Computed values

| Compound | Case | Theory | Remark | Result |
|---|---|---|---|---|
| low-density amorphous structure of InGaZnO4 at 5.53 grams per cubic centimetre | O atom (neighbours Ga at 1.82 Å (which has 4 O), Zn at 1.99 Å (4 O), In at 2.10 Å (5 O)), defect-free, melt-quenched sample 2, broadened by 1 eV, energy scale aligned to the experimental peak of ZnO | LAK with a full core hole on r2SCAN geometries | such values missed their lab check; a learned potential made the glass | O K-edge XANES onset energy at σ = 0.25 Mb 531.53 eV; normalized first moment of the O K-edge XAS spectrum over 528–548 eV 538.54 eV; oxygen K-edge absorption peak energy (1st of 4 peaks) 533.9 eV; energy of the 2nd of 4 maxima in the oxygen K-edge X-ray absorption spectrum 535.8 eV; O K-edge absorption peak energy (3rd of 4 peaks) 539.3 eV; O K-edge XANES peak energy (peak 4 of 4) 545.7 eV |
| a-InGaZnO (In:Ga:Zn = 1:3:6) | O atom (neighbours Zn at 2.01 Å (which has 4 O), Zn at 2.08 Å (5 O), Zn at 2.11 Å (4 O), In at 2.23 Å (6 O)), defect-free, melt-quenched sample 2, broadened by 1 eV, energy scale aligned to the experimental peak of ZnO | r2SCAN with a full core hole | such values missed their lab check; a learned potential made the glass | O K-edge XANES onset energy at σ = 0.25 Mb 531.48 eV; normalized first moment of the O K-edge XAS spectrum over 528–548 eV 538.63 eV; oxygen K-edge absorption peak energy (1st of 2 peaks) 533.6 eV; energy of the 2nd of 2 maxima in the oxygen K-edge X-ray absorption spectrum 542.5 eV |
| amorphous In-Ga-Zn oxide (In:Ga:Zn = 1:1:4) | O atom (neighbours Ga at 1.81 Å (which has 4 O), Zn at 1.94 Å (4 O), Ga at 1.98 Å (4 O); 2.94 Å from the defect) at an O vacancy (charge 0; the missing O was bonded to 1 In, 1 Ga and 2 Zn; nearest metals Ga at 1.6 Å, Zn at 1.7 Å, In at 2.4 Å, Zn at 2.6 Å and Zn at 3.3 Å), 1 eV broadening, energy scale calibrated to ZnO's measured peak | r2SCAN with a full core hole | such values missed their lab check; a learned potential made the glass | O K-edge XANES onset energy at σ = 0.25 Mb 531.89 eV; normalized first moment of the O K-edge XAS spectrum over 528–548 eV 538.83 eV; oxygen K-edge absorption peak energy (1st of 3 peaks) 533.9 eV; energy of the 2nd of 3 maxima in the oxygen K-edge X-ray absorption spectrum 537.4 eV; O K-edge absorption peak energy (3rd of 3 peaks) 545.6 eV |
| amorphous In-Ga-Zn oxide (In:Ga:Zn = 4:1:1) | O atom (neighbours Ga at 1.85 Å (which has 4 O), In at 2.15 Å (6 O), In at 2.20 Å (5 O), In at 2.54 Å (6 O)), defect-free, quenched sample 1, 1 eV broadening, energy scale calibrated to ZnO's measured peak | LAK with a full core hole on r2SCAN geometries | such values missed their lab check; a learned potential made the glass | O K-edge XANES onset energy at σ = 0.25 Mb 531.74 eV; normalized first moment of the O K-edge XAS spectrum over 528–548 eV 538.36 eV; oxygen K-edge absorption peak energy (1st of 2 peaks) 533.4 eV; energy of the 2nd of 2 maxima in the oxygen K-edge X-ray absorption spectrum 538.6 eV |
| amorphous In-Ga-Zn oxide (In:Ga:Zn = 3:1:2) | O atom (neighbours Ga at 1.87 Å (which has 4 O), Zn at 1.96 Å (4 O), Zn at 2.04 Å (4 O), In at 2.17 Å (5 O)), defect-free, quenched sample 1, 1 eV broadening, energy scale calibrated to ZnO's measured peak | LAK with a full core hole on r2SCAN geometries | such values missed their lab check; a learned potential made the glass | O K-edge XANES onset energy at σ = 0.25 Mb 532.35 eV; normalized first moment of the O K-edge XAS spectrum over 528–548 eV 538.64 eV; oxygen K-edge absorption peak energy (1st of 2 peaks) 534.1 eV; energy of the 2nd of 2 maxima in the oxygen K-edge X-ray absorption spectrum 536.1 eV |
| amorphous InZnO_x (In/Zn = 1/1) | O atom (neighbours Zn at 1.95 Å (which has 5 O), Zn at 2.02 Å (4 O), In at 2.16 Å (4 O), In at 2.17 Å (5 O)), defect-free, melt-quenched sample 2, broadened by 1 eV, energy scale aligned to the experimental peak of ZnO | r2SCAN with half a core hole | such values missed their lab check; a learned potential made the glass | O K-edge XANES onset energy at σ = 0.25 Mb 531.74 eV; normalized first moment of the O K-edge XAS spectrum over 528–548 eV 538.57 eV; oxygen K-edge absorption peak energy (1st of 3 peaks) 533.5 eV; energy of the 2nd of 3 maxima in the oxygen K-edge X-ray absorption spectrum 537.9 eV; O K-edge absorption peak energy (3rd of 3 peaks) 545.3 eV |
| a-InGaZnO (In:Ga:Zn = 2:1:1) | O atom (neighbours Zn at 1.97 Å (which has 5 O), In at 2.10 Å (5 O), In at 2.21 Å (5 O), In at 2.48 Å (5 O)), defect-free, melt-quenched sample 4, broadened by 1 eV, energy scale aligned to the experimental peak of ZnO | r2SCAN with a full core hole | such values missed their lab check; a learned potential made the glass | O K-edge XANES onset energy at σ = 0.25 Mb 531.16 eV; normalized first moment of the O K-edge XAS spectrum over 528–548 eV 538.56 eV; oxygen K-edge absorption peak energy (1st of 4 peaks) 532.5 eV; energy of the 2nd of 4 maxima in the oxygen K-edge X-ray absorption spectrum 535.8 eV; O K-edge absorption peak energy (3rd of 4 peaks) 540.3 eV; O K-edge XANES peak energy (peak 4 of 4) 543.2 eV |
| In2O3 with an amorphous structure | O atom (neighbours In at 2.07 Å (which has 6 O), In at 2.10 Å (6 O), In at 2.17 Å (6 O)), defect-free, melt-quenched sample 4, broadened by 1 eV, energy scale aligned to the experimental peak of ZnO | r2SCAN with a full core hole | such values missed their lab check; a learned potential made the glass | O K-edge XANES onset energy at σ = 0.25 Mb 531.26 eV; normalized first moment of the O K-edge XAS spectrum over 528–548 eV 538.23 eV; oxygen K-edge absorption peak energy (1st of 3 peaks) 533.1 eV; energy of the 2nd of 3 maxima in the oxygen K-edge X-ray absorption spectrum 537.8 eV; O K-edge absorption peak energy (3rd of 3 peaks) 545.0 eV |
| a-InGaZnO (In:Ga:Zn = 2:1:2) | O atom (neighbours Ga at 1.85 Å (which has 4 O), Ga at 1.92 Å (5 O), Zn at 1.99 Å (4 O)), defect-free, melt-quenched sample 3, broadened by 1 eV, energy scale aligned to the experimental peak of ZnO | LAK with a full core hole on r2SCAN geometries | such values missed their lab check; a learned potential made the glass | O K-edge XANES onset energy at σ = 0.25 Mb 532.20 eV; normalized first moment of the O K-edge XAS spectrum over 528–548 eV 538.82 eV; oxygen K-edge absorption peak energy (1st of 4 peaks) 534.6 eV; energy of the 2nd of 4 maxima in the oxygen K-edge X-ray absorption spectrum 536.5 eV; O K-edge absorption peak energy (3rd of 4 peaks) 540.7 eV; O K-edge XANES peak energy (peak 4 of 4) 546.5 eV |
| a-InGaZnO (In:Ga:Zn = 1:3:2) | O atom (of a hydroxyl; neighbours Ga at 1.84 Å (which has 4 O), In at 2.17 Å (6 O); H at 0.997 Å; 1.0 Å from the defect) at interstitial H (charge +1; as a hydroxyl; nearest metals Zn at 2.4 Å, Ga at 2.4 Å, In at 2.7 Å, Zn at 3.1 Å and In at 3.1 Å), broadened by 1 eV, energy scale aligned to the experimental peak of ZnO | r2SCAN with half a core hole | such values missed their lab check; a learned potential made the glass | O K-edge XANES onset energy at σ = 0.25 Mb 533.09 eV; normalized first moment of the O K-edge XAS spectrum over 528–548 eV 540.53 eV; oxygen K-edge absorption peak energy (1st of 3 peaks) 535.3 eV; energy of the 2nd of 3 maxima in the oxygen K-edge X-ray absorption spectrum 541.1 eV; O K-edge absorption peak energy (3rd of 3 peaks) 544.4 eV |
| a-InGaZnO (In:Ga:Zn = 1:1:2) | mean spectrum of 32 random O atoms, defect-free, 1 eV broadening, energy axis calibrated against the measured ZnO peak | r2SCAN with half a core hole | such values missed their lab check; a learned potential made the glass | O K-edge XANES onset energy at σ = 0.25 Mb 531.93 eV; normalized first moment of the O K-edge XAS spectrum over 528–548 eV 538.86 eV; position of the only O K-edge absorption peak 537.4 eV |
| amorphous InZnO_x (In/Zn = 1/3) | O atom (neighbours Zn at 1.98 Å (which has 4 O), In at 2.10 Å (5 O), In at 2.13 Å (5 O), In at 2.40 Å (6 O)), defect-free, melt-quenched sample 1, broadened by 1 eV, energy scale aligned to the experimental peak of ZnO | r2SCAN with half a core hole | such values missed their lab check; a learned potential made the glass | O K-edge XANES onset energy at σ = 0.25 Mb 531.48 eV; normalized first moment of the O K-edge XAS spectrum over 528–548 eV 538.38 eV; oxygen K-edge absorption peak energy (1st of 2 peaks) 533.6 eV; energy of the 2nd of 2 maxima in the oxygen K-edge X-ray absorption spectrum 536.5 eV |
| a-InGaZnO (In:Ga:Zn = 4:2:3) | O atom (neighbours Ga at 1.96 Å (which has 5 O), Ga at 2.10 Å (5 O), In at 2.22 Å (6 O)), defect-free, melt-quenched sample 1, broadened by 1 eV, energy scale aligned to the experimental peak of ZnO | r2SCAN with a full core hole | such values missed their lab check; a learned potential made the glass | O K-edge XANES onset energy at σ = 0.25 Mb 531.82 eV; normalized first moment of the O K-edge XAS spectrum over 528–548 eV 538.43 eV; oxygen K-edge absorption peak energy (1st of 2 peaks) 533.5 eV; energy of the 2nd of 2 maxima in the oxygen K-edge X-ray absorption spectrum 539.3 eV |
| amorphous In-Ga-Zn oxide (In:Ga:Zn = 5:1:6) | O atom (neighbours In at 2.05 Å (which has 5 O), In at 2.15 Å (5 O), In at 2.31 Å (6 O), In at 2.54 Å (6 O); 2.59 Å from the defect) at an O vacancy (charge +2; the missing O was bonded to 3 In and 1 Zn; nearest metals In at 2.4 Å, In at 2.5 Å, Zn at 2.7 Å, In at 2.9 Å and Zn at 3.1 Å), 1 eV broadening, energy scale calibrated to ZnO's measured peak | r2SCAN with half a core hole | such values missed their lab check; a learned potential made the glass | O K-edge XANES onset energy at σ = 0.25 Mb 530.46 eV; normalized first moment of the O K-edge XAS spectrum over 528–548 eV 537.78 eV; oxygen K-edge absorption peak energy (1st of 3 peaks) 532.7 eV; energy of the 2nd of 3 maxima in the oxygen K-edge X-ray absorption spectrum 534.2 eV; O K-edge absorption peak energy (3rd of 3 peaks) 537.5 eV |
| a-InGaZnO (In:Ga:Zn = 3:1:1) | O atom (neighbours Ga at 1.81 Å (which has 4 O), In at 2.08 Å (6 O), In at 2.17 Å (5 O)), defect-free, melt-quenched sample 4, broadened by 1 eV, energy scale aligned to the experimental peak of ZnO | LAK with a full core hole on r2SCAN geometries | such values missed their lab check; a learned potential made the glass | O K-edge XANES onset energy at σ = 0.25 Mb 531.54 eV; normalized first moment of the O K-edge XAS spectrum over 528–548 eV 538.50 eV; oxygen K-edge absorption peak energy (1st of 4 peaks) 532.9 eV; energy of the 2nd of 4 maxima in the oxygen K-edge X-ray absorption spectrum 537.7 eV; O K-edge absorption peak energy (3rd of 4 peaks) 539.7 eV; O K-edge XANES peak energy (peak 4 of 4) 542.0 eV |
| amorphous InGaO_x (In/Ga = 3/1) | O atom (neighbours In at 1.99 Å (which has 4 O), In at 2.05 Å (5 O), In at 2.13 Å (6 O); 2.01 Å from the defect) at an O vacancy (charge +2; the missing O was bonded to 3 In; nearest metals In at 2.2 Å, In at 2.3 Å, In at 2.3 Å, In at 3.6 Å and In at 3.6 Å), broadened by 1 eV, energy scale aligned to the experimental peak of ZnO | r2SCAN with a full core hole | such values missed their lab check; a learned potential made the glass | O K-edge XANES onset energy at σ = 0.25 Mb 531.13 eV; normalized first moment of the O K-edge XAS spectrum over 528–548 eV 538.77 eV; oxygen K-edge absorption peak energy (1st of 3 peaks) 533.5 eV; energy of the 2nd of 3 maxima in the oxygen K-edge X-ray absorption spectrum 539.6 eV; O K-edge absorption peak energy (3rd of 3 peaks) 545.8 eV |